Computed values

tetragonal ordered Si0.5Ge2.5N4 [I-4], +0.75% biaxial strain parallel to (001) | PET-MAD-S 1.6 (machine-learned potential) | atomic volume 11.0 Å³ per atom